With r2SCAN meta-GGA, we obtain for Ba3Lu2MoO9 [P-3m1] an average partial charge on barium by Bader partitioning of 1.59 e, an average partial charge on lutetium by Bader partitioning of 2.15 e, an average partial charge on molybdenum by Bader partitioning of 2.87 e and an average partial charge on oxygen by Bader partitioning of -1.33 e.

Calculations on Cs2F10H4Sn [P21/c, monoclinic] with r2SCAN meta-GGA yield an average partial charge on cesium by Bader partitioning of 0.95 e, an average partial charge on tin by Bader partitioning of 2.83 e, an average partial charge on hydrogen by Bader partitioning of 0.75 e and an average partial charge on fluorine by Bader partitioning of -0.77 e.

With r2SCAN meta-GGA, we obtain for BiPd6Sb [Pmma, orthorhombic] an average partial charge on palladium by Bader partitioning of -0.20 e, an average partial charge on bismuth by Bader partitioning of 0.64 e and an average partial charge on antimony by Bader partitioning of 0.56 e.

With r2SCAN meta-GGA, we obtain for Rb2PtClF3 [Amm2] an average partial charge on rubidium by Bader partitioning of 0.90 e, an average partial charge on platinum by Bader partitioning of 0.88 e, an average partial charge on chlorine by Bader partitioning of -0.54 e and an average partial charge on fluorine by Bader partitioning of -0.71 e.

Calculations on IrPt3Si4 [Pm, monoclinic] with r2SCAN meta-GGA yield an average partial charge on iridium by Bader partitioning of -1.35 e, an average partial charge on platinum by Bader partitioning of -1.17 e and an average partial charge on silicon by Bader partitioning of 1.22 e.

Calculations on La2Ir4GaGe3 [P-4m2] with r2SCAN meta-GGA yield an average partial charge on lanthanum by Bader partitioning of 1.64 e, an average partial charge on iridium by Bader partitioning of -1.13 e, an average partial charge on gallium by Bader partitioning of 0.48 e and an average partial charge on germanium by Bader partitioning of 0.25 e.

Calculations on ordered CoIn0.2Ga0.8 [P4/mmm, tetragonal] with r2SCAN meta-GGA yield an average partial charge on cobalt by Bader partitioning of -0.31 e, an average partial charge on indium by Bader partitioning of 0.32 e and an average partial charge on gallium by Bader partitioning of 0.31 e.

With r2SCAN meta-GGA, we obtain for BaAu2Ga [Pnma] an average partial charge on barium by Bader partitioning of 1.32 e, an average partial charge on gold by Bader partitioning of -0.81 e and an average partial charge on gallium by Bader partitioning of 0.29 e.

With r2SCAN meta-GGA, we obtain for V9Mn2 [C2/m] an average partial charge on vanadium by Bader partitioning of 0.23 e and an average partial charge on manganese by Bader partitioning of -1.03 e.

With r²SCAN+rVV10, we obtain for FeTaTe5 [Cmcm, orthorhombic] an average partial charge on iron by Bader partitioning of 0.44 e, an average partial charge on tantalum by Bader partitioning of 1.37 e and an average partial charge on tellurium by Bader partitioning of -0.36 e.

With r²SCAN+rVV10, we obtain for CeIrI [P-3m1] an average partial charge on cerium by Bader partitioning of 1.67 e, an average partial charge on iridium by Bader partitioning of -1.01 e and an average partial charge on iodine by Bader partitioning of -0.66 e.

With r²SCAN+rVV10, we obtain for Cl8KTl2U [P2/m, monoclinic] an average partial charge on potassium by Bader partitioning of 0.88 e, an average partial charge on thallium by Bader partitioning of 0.75 e, an average partial charge on uranium by Bader partitioning of 2.49 e and an average partial charge on chlorine by Bader partitioning of -0.61 e.

Calculations on Mn4Sc2Si5 [Ibam, orthorhombic] with r2SCAN meta-GGA yield an average partial charge on scandium by Bader partitioning of 1.48 e, an average partial charge on manganese by Bader partitioning of 0.26 e and an average partial charge on silicon by Bader partitioning of -0.80 e.

Calculations on GaLiPd [P-3m1, trigonal] with r2SCAN meta-GGA yield an average partial charge on lithium by Bader partitioning of 0.85 e, an average partial charge on palladium by Bader partitioning of -1.00 e and an average partial charge on gallium by Bader partitioning of 0.15 e.

With r²SCAN+U+rVV10, we obtain for CsSrVBr6 [P312] an average partial charge on cesium by Bader partitioning of 0.87 e, an average partial charge on strontium by Bader partitioning of 1.59 e, an average partial charge on vanadium by Bader partitioning of 1.67 e and an average partial charge on bromine by Bader partitioning of -0.69 e.

With r²SCAN+rVV10, we obtain for F6NS2Sb [C2/m, monoclinic] an average partial charge on antimony by Bader partitioning of 3.39 e, an average partial charge on nitrogen by Bader partitioning of -1.50 e, an average partial charge on sulfur by Bader partitioning of 1.22 e and an average partial charge on fluorine by Bader partitioning of -0.72 e.

Calculations on BiNb6Te8 [P-3, trigonal] with r2SCAN meta-GGA yield an average partial charge on bismuth by Bader partitioning of 0.30 e, an average partial charge on niobium by Bader partitioning of 0.96 e and an average partial charge on tellurium by Bader partitioning of -0.76 e.

Calculations on ClIPdSe [P-1, triclinic] with r²SCAN+rVV10 yield an average partial charge on palladium by Bader partitioning of 0.40 e, an average partial charge on selenium by Bader partitioning of 0.07 e, an average partial charge on iodine by Bader partitioning of 0.02 e and an average partial charge on chlorine by Bader partitioning of -0.49 e.

Calculations on Pt12Sn3Ti [P4/mmm, tetragonal] with r2SCAN meta-GGA yield an average partial charge on titanium by Bader partitioning of 1.72 e, an average partial charge on platinum by Bader partitioning of -0.45 e and an average partial charge on tin by Bader partitioning of 1.23 e.

Calculations on Bi2Ca6NS [Fm-3m, cubic] with r²SCAN+rVV10 yield an average partial charge on calcium by Bader partitioning of 1.35 e, an average partial charge on bismuth by Bader partitioning of -2.20 e, an average partial charge on nitrogen by Bader partitioning of -2.07 e and an average partial charge on sulfur by Bader partitioning of -1.62 e.

With r²SCAN+rVV10, we obtain for C7H7N13O7 [P-1] an average partial charge on carbon by Bader partitioning of 1.03 e, an average partial charge on hydrogen by Bader partitioning of 0.58 e, an average partial charge on oxygen by Bader partitioning of -0.62 e and an average partial charge on nitrogen by Bader partitioning of -0.53 e.

Calculations on Ag6ClF7 [R3, rhombohedral] with r2SCAN meta-GGA yield an average partial charge on silver by Bader partitioning of 0.90 e, an average partial charge on chlorine by Bader partitioning of -0.42 e and an average partial charge on fluorine by Bader partitioning of -0.71 e.

Calculations on YMg3Pt2 [Pmc21] with r2SCAN meta-GGA yield an average partial charge on yttrium by Bader partitioning of 1.70 e, an average partial charge on magnesium by Bader partitioning of 1.51 e and an average partial charge on platinum by Bader partitioning of -3.12 e.

With r2SCAN meta-GGA, we obtain for Ba4In2Zn [I4/mmm, tetragonal] an average partial charge on barium by Bader partitioning of 1.04 e, an average partial charge on zinc by Bader partitioning of -1.17 e and an average partial charge on indium by Bader partitioning of -1.50 e.